{"compound": "Ga₂Ru₂Sc(1 0 0)", "space_group": "P4/mbm", "system": "10.6-Å-thick slab", "method": "hybrid DFT (HSE06)", "remark": "doubtful: it includes the strain energy of another functional's geometry", "surface energy σ [J m⁻²]": 2.18}